Within HSE06 hybrid DFT, freestanding 1T-ZrS2 monolayer with one In adatom (remark: a carrier spreads over the cell; such sites, shapes and spins missed their lab check) is found to have a spin magnetic moment per supercell, charge state 0 of 1 μB, a nearest-neighbor In–S distance in charge state 0 of 2.92 Å, a height of the In atom above the outermost atomic plane (q = 0) of 2.06 Å and a net atomic charge of In from Bader analysis, charge state 0 of 0.77 e.
Within HSE06 hybrid DFT, Ga_i point defect near the interface of a-HfO2 on a-In3GaZn2O8 (2.6 Å into the amorphous In3GaZn2O8 from interface 2, bonded to 4 O at charge +3) (remark: one site in one model) is found to have a total spin magnetisation in charge state +3 of 0.00 μB, a shortest interatomic distance from the Ga atom to a bonded neighbour, O, charge state +3 of 1.843 Å and an intrinsic atomic orbital charge, Ga atom, q = +3 of 0.99 e.
substitutional C on the Si site near the interface of nitrided SiO2 on 4H-SiC(11-20) (2.3 Å into 4H-SiC from interface 1, site bonded to 3 C + 1 N) was studied in HSE06 hybrid DFT (remark: one site in one model), where its total spin magnetisation in charge state -1 equals 1 μB, its shortest bond distance from the C atom, to a neighboring C, charge state -1 equals 1.554 Å, its intrinsic atomic orbital charge, C atom, q = -1 equals 0.01 e and its peak single-atom spin from Hirshfeld population analysis, on C, in the -1 charge state equals 0.47 μB.
a V_O–Cl complex near the m-HfO2(001)/a-SiO2 interface (z = 0.2 Å into m-HfO2, with z = 0 at interface 1) was studied in HSE06 hybrid DFT (remark: one site in one model; the defect moves or rebonds away from this site; its depth differs with its charge), where its total spin magnetisation in charge state +1 equals 0.00 μB, its shortest interatomic distance from the Cl atom to a bonded neighbour, Si, charge state +1 equals 2.058 Å and its intrinsic atomic orbital charge, Cl atom, q = +1 equals -0.15 e.
V_Si near the SiO2/Si(001) interface, model 3 (3.4 Å on the Si side of interface 1, site bonded to 4 Si atoms) was studied in HSE06 hybrid DFT (remark: one site in one model), where its total spin magnetisation in charge state -2 equals 0.00 μB and its minimum silicon–silicon separation across the vacancy in the -2 charge state equals 3.37 Å.
N_i point defect near the interface of a-Al2O3 on a-InGaZnO4 (1.1 Å into the amorphous InGaZnO4 from interface 1, bonded to 1 Ga + 2 O at charge +3, bonded to 1 Al + 1 Ga + 1 O + 1 Zn at charge -1) was studied in HSE06 hybrid DFT (remark: one site in one model), where its total spin magnetisation in charge state +1 equals 0.00 μB, its shortest interatomic distance from the N atom to a bonded neighbour, O, charge state +1 equals 1.190 Å and its intrinsic atomic orbital charge, N atom, q = +1 equals -0.18 e.
W_Hf near the amorphous HfO2/WS2 monolayer heterointerface (site in the amorphous HfO2 film, 2.3 Å off interface 1, CN = 6 (O)) was studied in HSE06+D3(BJ) (remark: one site in one model), where its total spin magnetisation in charge state 0 equals 0.00 μB, its shortest interatomic distance from the W atom to a bonded neighbour, O, charge state 0 equals 1.796 Å and its intrinsic atomic orbital charge, W atom, q = 0 equals 1.48 e.
Within HSE06 hybrid DFT, interstitial Si near the interface of Si4O5N2 on Si(001) (a-Si4O5N2, 0.3 Å from interface 1, bonding 1 N + 3 Si (charge +2) / 1 O + 2 Si (charge -2)) (remark: one site in one model) is found to have a total spin magnetisation in charge state 0 of 0.00 μB, a shortest interatomic distance from the Si atom to a bonded neighbour, O, charge state 0 of 1.633 Å and an intrinsic atomic orbital charge, Si atom, q = 0 of 0.86 e.
Within HSE06 hybrid DFT, nitrogen on the oxygen site near the interface of a-HfO2 on a-InGa3Zn2O8 (site in the amorphous HfO2 film, 1.1 Å off interface 1, CN = 3 (Hf)) (remark: one site in one model) is found to have a total spin magnetisation in charge state -1 of 0.00 μB, a shortest interatomic distance from the N atom to a bonded neighbour, Hf, charge state -1 of 2.011 Å and an intrinsic atomic orbital charge, N atom, q = -1 of -0.92 e.
a Si vacancy with 4 added H atoms near the Si3N4/Si(001) interface (depth in Si = 1.2 Å, relative to interface 1) was studied in HSE06 hybrid DFT (remark: one site in one model; its depth differs with its charge), where its total spin magnetisation in charge state +2 equals 0.00 μB.
a V_N–O complex near the Si3N4/polar GaN interface (interface 1 between GaN (Ga face, (0001)) and amorphous Si3N4, 1.5 Å into the Si3N4) was studied in HSE06 hybrid DFT (remark: one site in one model), where its total spin magnetisation in charge state -1 equals 0.00 μB, its shortest interatomic distance from the O atom to a bonded neighbour, Si, charge state -1 equals 1.608 Å and its intrinsic atomic orbital charge, O atom, q = -1 equals -0.92 e.
As substituting for Al near the interface of Al2O3 with the cation-terminated In0.5Ga0.5As(001) surface (5.8 Å into the amorphous Al2O3 from interface 1, the upper cation-terminated (001) face of In0.5Ga0.5As against Al2O3, at a site bonded to 5 O) was studied in HSE06 hybrid DFT (remark: one site in one model), where its total spin magnetisation in charge state 0 equals 0.00 μB, its shortest interatomic distance from the As atom to a bonded neighbour, O, charge state 0 equals 1.803 Å and its intrinsic atomic orbital charge, As atom, q = 0 equals 1.36 e.